Simulation summary

Task: estimate the r2SCAN+rVV10//rev-vdW-DF2 result for Mo(NH)(OH)* + H* → Mo(NH)* + H2O* on the Mo/N-terminated β-Mo2N(001) surface (remark: this method puts whole depositions too far uphill; the program warned about an electronic state).
Answer: Δ_rE for separately adsorbed species 2.13 eV